PBEsol ΔSCF on r²SCAN+rVV10 geometries run on p(2×1)-O/Mo(110) (0.5 ML, threefold hollow), surface Mo atom (bonded to 2 O and 10 Mo, and to O of the adsorbate; 1.1 Å below the adsorbate-free surface's top heavy atom) beside intact adsorbed RuCpEt(CO)2, coverage 0.89 per nm² (remark: its lab check passed, but had no case like this) finished: Mo 3d5/2 binding energy (referenced to the Fermi level, calibrated to one measured line) = 228.31 eV, Mo 3d5/2 core-level shift with respect to the substrate line = 0.41 eV
r²SCAN with half a core hole run on amorphous 4:1:1 indium-gallium-zinc oxide, O atom (neighbours Ga at 1.85 Å (which has 4 O), In at 2.16 Å (6 O), In at 2.16 Å (5 O); 2.09 Å from the defect) at an O vacancy (charge +2; the missing O was bonded to 2 In and 1 Ga; nearest metals In at 2.1 Å, In at 2.2 Å, Ga at 2.2 Å, In at 3.2 Å and In at 3.9 Å) (remark: such values missed their lab check; a learned potential made the glass) finished: oxygen K-edge absorption threshold shift ΔE relative to the same atom in the absence of the defect = -0.12 eV, centre-of-gravity shift of the O K-edge absorption spectrum with respect to the same atom in the defect-free cell = -0.26 eV
harmonic transition-state theory on optB88-vdW//rev-vdW-DF2 run on CH3F* dissociation to CH3* + F* on the RhAl(110) surface exposing both Al and Rh (remark: the same calculation in rev-vdW-DF2 missed its lab check on barriers) finished: log₁₀ of the forward rate constant k_f (s⁻¹) at 200 °C = 6.7, log₁₀ of the forward rate constant k_f (s⁻¹) at 300 °C = 7.9, log₁₀ of the forward rate constant k_f (s⁻¹) at 400 °C = 8.8, base-10 logarithm of the per-site reverse rate constant in s⁻¹ at 300 °C and unit coverages = -2.2, log10 of the reactive sticking coefficient at 300 °C = -4.2
DD-r²SCAN run on β-Si3N4 (P63/m), Au on Si's site, net spin 1 μB at charge 0 and 0 μB at charge -1 (remark: the spin is unsure; such values missed their lab check) finished: photon energy of vertical emission on electron capture at charge 0, if radiative = 4.54 eV, vertical optical ionization energy, electron to the conduction band, initial charge state -1 = 5.80 eV, vertical transition energy for radiative hole capture, initial charge state -1 = 1.15 eV, vertical photoionisation energy for hole release from charge state 0 = 2.41 eV
binary-encounter-Bethe (BEB) theory on Hartree-Fock orbitals with an ωB97M-V threshold run on gaseous PbOF2, name: difluorooxolead (remark: not checked against measurements; too low, as an outer core shell is left out) finished: maximum total electron-impact ionization cross section = 6.46 Å², incident electron energy at maximum ionization cross section = 100 eV
LAK on r²SCAN geometries run on heavily Cl-doped In2O3 (Ia-3) with 2.08% substitution on the O sublattice (9.5×10²⁰ cm⁻³), periodic array of neutral dopants, at the undoped r2SCAN lattice, no spin-orbit coupling (remark: not checked against measurements) finished: cell volume times rms matrix element of the dopant potential between conduction states separated by 0.62 Å⁻¹ and lying 1.21 eV from the band edge = 15 eV Å³
ωB97M-V/SMD//B3LYP-D4 run on the aqueous cleavage of the Zn-O bond of Zn(OH)(H2O)2-OSn(OH)3 (a cluster model of an oxide of In, Ga, Zn or Sn, such as IGZO or ITO) by H2O2 (keeping its O-O bond), 3 further explicit waters, etchant at 1 mol/L, a path on which the metal first binds the new group (remark: this method missed its lab check; includes the metal's uptake of water; the metal may hold too few waters; forms with a further bridge, which can be much lower, were left out) finished: Gibbs free energy of association of the separated reactants into the reactant complex at 25 °C = -65.8 kJ mol⁻¹, Gibbs free energy of the first transition state (Zn-O bond formation) relative to the separated reactants at 25 °C = -51.6 kJ mol⁻¹, relative Gibbs energy ΔG of the intermediate (bond uncleaved, incoming non-water group bound to the metal, 25 °C, separated reactants as zero) = -52.6 kJ mol⁻¹, Gibbs energy of the second transition state relative to the separated reactants (2 Zn-O bonds break, 25 °C) = -43.9 kJ/mol, product-complex free energy at 25 °C, referenced to the free reactants = -46.0 kJ mol⁻¹
r²SCAN-D4//ωB97X-D3(BJ) run on gas-phase dissociative electron attachment e⁻ + Zn(nBu) → Zn + nBu⁻ (remark: not checked against measurements) finished: thermodynamic threshold (T = 0 K) = 0.69 eV
PBEsol at r²SCAN's lattice run on quartz (SiO2) (P3221, #154), (H_i–N_O) defect complex, charge 0, C1 symmetry, local vibrational mode: the 3rd highest of 3, an asymmetric Si-N-Si stretch, in a phonon gap (remark: its lab check passed, but had no case like this) finished: harmonic frequency = 986 cm⁻¹
rev-vdW-DF2 run on CHOH* dissociation to HCO* + H* on the Al3Sc(111) surface exposing both Al and Sc finished: O-H bond length in the transition state (breaking bond) = 1.34 Å, magnitude of the imaginary frequency at the transition state in the rigid-slab approximation = 1419 cm⁻¹, Bader charge on the adsorbate in the transition state (net) = -1.84 e, ZPE correction to the forward barrier = -0.19 eV
ωB97M-V/SMD//B3LYP-D4 run on the aqueous cleavage of the Si-O bond of Si(NHSiH3)2(OH)-OSiH3 (a cluster model of silicon oxynitride) by HF with H3O⁺, 3 further explicit waters, etchant at 1 mol/L, its parts already together, associative path (remark: this method missed its lab check) finished: free energy of adduct intermediate IM3 with respect to the isolated reactants at 25 °C = -39.5 kJ mol⁻¹, ΔG(INT4) vs. separated reactants (adduct, 25 °C) = -10.9 kJ mol⁻¹, free energy of TS5 (Si-O bond breaking) at 25 °C with respect to the separated reactants = 1.2 kJ mol⁻¹, product-complex free energy at 25 °C, referenced to the free reactants = -22.7 kJ mol⁻¹
r²SCAN on HSE06 geometries run on diamond cubic Si (Fd-3m), Ge on Si's site next to interstitial N, charge 0, spin 1/2, about Cs symmetry, nucleus: Ge with 4 Si at 2.41 to 2.49 Å, part of the defect, 3.98 Å from the atom with the most spin (remark: the isotropic part lacks core polarization) finished: a_iso(⁷³Ge) = -0.25 MHz, ⁷³Ge anisotropic hf coupling A_aniso (A∥ = A_iso + 2A_aniso) = 0.04 MHz
HSE06 on r²SCAN+rVV10 geometries run on Hf_Al substitutional defect at the 180° DW on (10-10) in wz-AlN, the zigzag inversion boundary IDB*, charge +1, one defect per 93 Å² of wall (remark: not checked against measurements; uncorrected for its images' field, which can attract the wall) finished: defect-to-DW binding energy (positive means attraction) = 0.030 eV, abs(E_domain 1 − E_domain 2) of the defect = 0.000 eV
ωB97X-D3(BJ) run on post-reactive complex for WF6 + SiH(NH2)3 → WHF5 + SiF(NH2)3 (gas phase), singlet; second reactant: a molecular model of a hydride on nitride; surface modeled: silicon nitride finished: distance between the Si and F atoms that become bonded in the reaction = 1.60 Å, Mayer bond index of the Si-F bond that the reaction creates = 1.15
RPBE//r²SCAN+rVV10 run on adatom on Cu(111), reaction Cu* + Htfac(g) → Cu(tfac)* + 0.5 H2(g) (tfac = trifluoroacetylacetonate) at the added Cu atom (originally bonded to 3 Cu), 1.37 nm² cell (remark: not checked against measurements) finished: reaction energy of the ligand's uptake = -0.02 eV
r²SCAN on HSE06 geometries run on wurtzite ZnO (P63mc, #186), (V_Zn–Si_Zn) defect complex, charge +1, spin 1/2, about C1 symmetry, nucleus: Zn with 4 O at 1.94 to 2.00 Å, 2.0 Å from the atom with the most spin, the lower in isotropic coupling's size of 2 such finished: ⁶⁷Zn quadrupolar coupling constant C_Q = 14.5 MHz, ∫(ρ↑ − ρ↓) dV over the atom's Voronoi cell = 0.010 electrons